Task: estimate the SevenNet-0 (machine-learned potential) result for Co3Pd2 (C2/m).
Answer: frequency of the lowest Γ-point optical mode (negative values denote imaginary frequencies) 106.7 cm^-1

Q: What does HSE06@PBE give for a sheet of Bi2SeTe2?
A: The E_vac − E_CBM is 4.31 eV.